Calculated properties

FeGa2S4 (iron thiogallate) [C2/m, #12]; LDA; calculated VBM–CBM gap: 0.43 eV
ZrMo3C2N2 [Pmmm, #47], in the unit cell of ZrNb3C2N2; HSE06; calculated VBM–CBM gap: 0.00 eV